CH2CHCH on the (110) surface of molybdenum precovered with 9.1 oxygen atoms per nm², slab area 1.75 × 10⁻¹⁴ cm² per cell
functional: rev-vdW-DF2
shortest C–Mo bond length between adsorbate and surface: 2.17 Å
largest C-H bond length inside the adsorbate: 1.11 Å
largest C-C bond length inside the adsorbate: 1.49 Å

CH4 adsorbed on bare β-Mo2N(001), coverage 0.69 per nm², intact
functional: r²SCAN+rVV10
remark: the surface is metastable, as it has a lower form
shortest bond from adsorbate C to surface Mo: 2.86 Å
largest change in C-H bond length on adsorption: 0.012 Å

ring-closed CH2CH2CH2CHCH adsorbed on the silicon-terminated (110) face of Mo3Si
functional: rev-vdW-DF2
shortest C–Mo bond length between adsorbate and surface: 2.22 Å
shortest C–Si bond length between adsorbate and surface: 2.05 Å
largest C-C bond length inside the adsorbate: 1.55 Å